According to hybrid DFT (HSE06), rhombohedral Mg2CdZn2Se5(11-20) (#160) (4.1 Å thin film) has an ionization energy of 6.4 eV.
At the DFT (r2SCAN) level, a neutral Gd vacancy in GdSF (P4/nmm) (24-atom cell) shows a calculated E_gap (HOMO-LUMO) of 0.000 eV.
According to DFT (r2SCAN), tetragonal CdSn3Se4(110) (#123) (11.8 Å thin film) has an avg. NN distance rNN of 2.721 Å, a film thickness t from the outermost nuclear positions of 9.229 Å and a shortest nearest-neighbor distance of 2.651 Å.
At the DFT (r2SCAN) level, trigonal MgLaNi2Si2(11-20) (#164) (4.1 Å thin film) shows a work function φ of 3.6 eV.
At the WC level, the (100) surface of TiSiSb (P4/nmm) (10.8 Å film) shows a density of states within about 0.2 eV of the Fermi energy of 0.648 states/eV per atom.
At the MS-B86bl level, monoclinic In2Ti2O7 (#12) (remark: doubtful: it includes the strain energy of another functional's geometry) shows a formation energy per atom of -2.3 eV per atom.
At the DFT (r2SCAN) level, Pb_{Ga} (site 1 of 2) in orthorhombic InCu3Ga4O8 (#25) (site fraction 1/8) shows a ΔE_sub of 4.8 eV.
At the AM05 level, C_{i}[0] in hexagonal Mg14NiSn (#187) (32-atom supercell) (remark: doubtful: the cells may differ in a second way, such as a distortion that only some of them made, so their differences needn't come from the stated change) shows a density of states within about 0.4 eV of the Fermi energy of 0.382 states/eV per atom.
According to hybrid DFT (HSE06), tetragonal KHI2(100) (#140) (7.9 Å thin film) has a surface energy γ of 0.0 J m⁻².
According to PET-OMat-S (machine-learned potential), hexagonal Y3Ir2AgIn3 (#189) (remark: without LO-TO splitting) has a highest phonon wavenumber at q = 0 (without LO–TO splitting) of 174 1/cm.
At the DFT (PBEsol) level, trigonal BeZnTe2(11-20) (#156) (4.1 Å thin film) shows an ionization energy of 5.8 eV.
According to PBEsol+U, SrLaTi2O6 (I-42m) has a density of states within about 0.4 eV of the Fermi energy of 0.299 states/eV per atom.
At the SevenNet-l3i5 (machine-learned potential) level, HfTiN (C2/m) shows a min. optical phonon freq. at Γ (imag. as negative) of 89.58 1/cm.
At the r²SCAN+rVV10 level, a sheet of rhombohedral HfS2 (#166) (N = 3 layers) shows a cleavage energy Ecl of 0.3 J m⁻².
At the DFT (r2SCAN) level, trigonal Li9MgCo2O3 (#164) shows a V/N of 12 Å³/atom.
According to MACE-MPA-0 (machine-learned potential), tetragonal FeCu8(100) (#139) (7.6 Å thin film) (remark: not the ground state) has a surface energy γ of 1.5 J m⁻².
According to hybrid DFT (HSE06), a (110) film of TiMo2 (about 11 Å thick) has a calculated energy gap of 0.0 eV.
At the r²SCAN+SOC level, Vac_{La}[0] in tetragonal LaCu4AsP2 (#129) (32-atom supercell) shows a density of states within about 0.4 eV of the Fermi energy of 0.277 states/eV per atom.
According to hybrid DFT (HSE06), tetragonal Sc2ZrGa9 (#123) has a density of states within about 0.4 eV of the Fermi energy of 0.338 states/eV per atom.
According to r²SCAN+D3(BJ), a sheet of rhombohedral SbP (#160) (1-layer) has a calculated Eg (direct) of 2.328 eV.
At the hybrid DFT (HSE06) level, tetragonal MgMnAu2(110) (#123) (4.5 Å thin film) (remark: doubtful) shows a density of states within about 0.2 eV of the Fermi energy of 0.364 states/eV per atom and a spin polarisation of the electronic states near the Fermi level of -15.64 %.
At the optB88-vdW level, the (10-10) surface of SrAu2AgZn2 (P-3m1) (11.6 Å film) shows a surface energy γ of 1.2 J m⁻².
At the PET-OMAD-S (machine-learned potential) level, monoclinic CdAl4SbP3Se (#6) shows a formation energy per atom of -0.4 eV per atom.
At the hybrid DFT (HSE06) level, tetragonal Ti2Ni(100) (#140) (11.9 Å thin film) shows a calculated energy gap of 0.0 eV.